Simulation summary

r²SCAN+U+rVV10 gives alpha-sodium ferrite a shear modulus of elasticity of 84 GPa and an elastic modulus of 207 GPa.